First-principles data

Q: What does r²SCAN+rVV10 give for H₂O adsorbed on the bare (111) facet of Ni (undissociated, 1.20 molecules/nm²)?
A: The minimum O-Ni distance between adsorbate O and surface Ni is 2.11 angstrom and the largest change in oxygen-hydrogen bond length on adsorption is 0.008 angstrom.

Task: estimate the rev-vdW-DF2 result for Si-terminated tetragonal WSi₂(112) with one W atom 3.1 Å below the surface replaced by I (remark: metastable, as a structure with a displaced host atom lies over 1 eV lower).
Answer: vertical offset of I above the highest atoms of the clean substrate -2.37 angstrom, I off-centering distance 0.77 angstrom, closest iodine–silicon contact distance 2.70 angstrom, closest iodine–tungsten contact distance 2.78 angstrom, net Bader charge of I -0.26 e and largest host-lattice atomic displacement u_max 0.85 angstrom

Q: What does rev-vdW-DF2 give for the reaction Rh(CH2CHCHCH2)(Cp)* → Rh(CH2CHCHCH2)* + (Cp)* on Rh(111) (remark: this method missed its lab check; the saddle has no imaginary mode on a rigid slab)?
A: The activation energy from the adsorbed reactant is 0.00 eV and the energy of the activated complex relative to the reactant in the gas phase is -2.83 eV.

Task: estimate the ωB97M-V//ωB97X-D3(BJ) result for the gas-phase dissociation ZrCpCl⁺ → ZrCp + Cl⁺ (remark: not checked against measurements; a ground state's spin is unsure).
Answer: 0 K dissociation energy 12.41 eV

Task: estimate the RPBE//r²SCAN+rVV10 result for the removal of one surface atom as H2S(g) on single-layer MoS₂ with 11.5 adsorbed H atoms per nm² (1.40 nm² supercell) (remark: not checked against measurements; a rebuilt layer, which a real surface needn't reach; an upper bound).
Answer: lowest removal energy found among the sites, with any ligands supplied by the surface -1.77 eV

Q: What does ωB97M-V/C-PCM//B3LYP-D4 give for the wet-etch step in which aqueous OH⁻ breaks the SiF-Si dimer backbond of the H-capped Si9 cage cut from Si(100) (with 3 extra explicit water molecules and 1 M etchant, via an associative route) (remark: this method missed its lab check)?
A: The Gibbs free energy change from the separated reactants to the product complex at 25 °C is -113.5 kJ mol⁻¹.

Task: estimate the scalar-relativistic r²SCAN result for an isolated system of one neutral cadmium atom and one neutral tellurium atom (lowest-energy electronic solution found, vs. two non-interacting atoms) (remark: not checked against measurements).
Answer: potential energy of interaction with the atoms 1.4 Å apart 48.20 eV, potential energy of interaction with the atoms 1.5 Å apart 31.27 eV, potential energy of interaction with the atoms 1.6 Å apart 20.19 eV, potential energy of interaction with the atoms 1.8 Å apart 7.920 eV, potential energy of interaction with the atoms 2 Å apart 2.449 eV and potential energy of interaction with the atoms 2.2 Å apart 0.133 eV

Task: estimate the r²SCAN+rVV10 result for the etch step (*Si)2SiCl2 → the surface without it + SiCl2(g) (SiCl2 leaving; once the site has reacted with 1 Cl2) on Si(111) covered by 1 ML Cl (one per top Si atom) (1.15 nm² supercell) (remark: an adsorbed atom starts beneath the surface; includes the strain of a crowded layer).
Answer: zero-point contribution to ΔE_rxn to the separated products -0.11 eV